DFT results

Formula  Symmetry  Case  Method  Remark  Result
Hf5O9S  Pca21, orthorhombic  -  r2SCAN  -  density 9.88 g/cm³; energy above competing phases 34 meV/atom; cohesive energy 7.59 eV/atom
Tl16La16RhTi14VO64  P4mm, tetragonal  -  r2SCAN+U+rVV10  -  volume 15 Å³/atom
Pb3GeO5  Pmc21, orthorhombic  -  r2SCAN  -  formation energy -1.4 eV/atom
CuMg2AlTe4  I-4  -  r2SCAN+rVV10  -  volume 30 Å³/atom
Sr2PtO4  I41/acd, tetragonal  -  HSE06  -  calculated least direct gap 2.05 eV; calculated band gap with spin-orbit coupling 1.89 eV
Na2Mg5Al18O32F2  R-3m, rhombohedral  -  a learned potential, on a structure that the potential relaxed and DFT didn't  -  volume by a learned potential, on a structure that it relaxed and DFT didn't 10.39 Å³ per atom; formation energy by a learned potential, on a structure that it relaxed and DFT didn't -3.387 eV per atom; energy above rivals by a learned potential, on a structure that it relaxed and DFT didn't 33 meV per atom
NiAl4GeO9(001)  Cc, monoclinic  -  r2SCAN+U  may be polar  surface energy 1.8 J/m2
Ag6BiSbS8  P-42m, tetragonal  neutral silver vacancy  r2SCAN+rVV10  -  change of the net moment by a vacancy 0.00 μB
LiBSe2  P-4m2, tetragonal  -  r2SCAN+rVV10  -  bulk modulus 64 GPa
Sr3SnSeS3  Pmn21  -  r2SCAN  -  magnetic moment 0.0 μB/atom
LiMn2Pt5  Cmmm, orthorhombic  -  r2SCAN  -  volume 15 Å³/atom
NaTe2  Pnnm, orthorhombic  -  r2SCAN+rVV10  -  volume 32 Å³/atom